Computed values

* Cr2Pd2Ag3Au (Fmmm): LDA (remark: doubtful: it includes the strain energy of another functional's geometry) energy of mixing from CrPdAu2 and CrPdAg2 in the P4/mmm structure -9.480 meV/atom